DFT results

When gaseous TaHF⁺ (triplet, cation of: fluorohydridotantalum) is calculated with r2SCAN-D4//ωB97X-D3(BJ) (remark: the singlet is spin-contaminated, so the true gap is probably about twice this), the singlet–triplet splitting ΔE<sub>ST</sub> (singlet minus triplet, no ZPE) is 0.22 eV.

When F replacing N in zinc-blende BN (uncharged) is calculated with HSE06 (partly with r2SCAN force constants) + T-matrix (remark: not checked against measurements; from a small supercell, whose images affect the defect strongly; rough, as a distortion around the defect is nearly unstable), the resonant frequency of phonon–defect scattering is 4.8 THz.

We ran r2SCAN on the tantalum nitride TaN (P-6m2, #187) (WC prototype, fully relaxed shear in the (0001)[1-100] slip system) and found that its smallest tantalum–nitrogen separation at maximum stress between atoms that were neighbours at zero strain is 2.12 Å and its maximum Ta–N bond length at peak stress (bonds as defined in the unstrained crystal) is 2.53 Å.

When F on O's site in amorphous InGaZnO4 of low density (5.53 g/cm³) (at an O site originally bonded to Ga at 1.85 Å, Zn at 1.87 Å, Zn at 1.97 Å, Fermi level at the conduction band minimum, against ½F2 and ½O2) is calculated with r2SCAN (remark: a learned potential made the glass; not checked against measurements; one site in one model; in a larger cell the conduction band may take its electrons; includes a lasting rearrangement of the glass), the charged-state formation energy (q = -1) is 0.45 eV.

We ran rev-vdW-DF2 on CH<sub>2</sub>OH_ads → CHOH_ads + H_ads on silicon-terminated CoSi<sub>2</sub>(111) (remark: not checked against measurements) and found that its reaction energy relative to isolated adsorbed species, without coadsorbate interactions is 0.07 eV.

We ran HSE06 on V_N near the SiO<sub>2</sub>/Si<sub>3</sub>N<sub>4</sub> interface (layer: amorphous Si<sub>3</sub>N<sub>4</sub>, distance from interface 1: 0.7 Å, bonded atoms: 3 Si) (remark: one site in one model; the defect moves or rebonds away from this site) and found that its net spin polarization N↑ − N↓ in charge state +1 is 0.00 μB and its shortest Si···Si separation across the vacancy, charge state +1 is 3.04 Å.

When In-Gd co-doped wurtzite AlN with 16.7% In and 16.7% Gd on the cation sites (fully relaxed, single Al<sub>32</sub>In<sub>8</sub>Gd<sub>8</sub>N<sub>48</sub> SQS) is calculated with r2SCAN+rVV10, the average effective coordination number of N is 3.5 and the average bond length of N is 1.958 Å.

We ran HSE06 + transition-state theory with r2SCAN prefactors on an O vacancy in amorphous Ga-Zn oxide (Ga:Zn = 5:1) (174-atom sample no. 3) (remark: a learned potential made the glass; not checked against measurements; corrected for the glass's own relaxation) and found that its activation energy of the defect's diffusivity at charge +2, 100 to 400 °C is 1.54 eV and its log D<sub>0</sub> (base 10, D<sub>0</sub> in cm²/s) from the Arrhenius relation D = D<sub>0</sub> exp(-E<sub>a</sub>/kT), q = +2, 100 to 400 °C is -1.3.